Calculated properties

Within DFT-r2SCAN, Cl6 Sn1 Zr1 (space group P$\bar{3}$1m) (remark: doubtful: it includes the strain energy of another functional's geometry) is found to have a ΔE$_f$ of -1.67 eV per atom.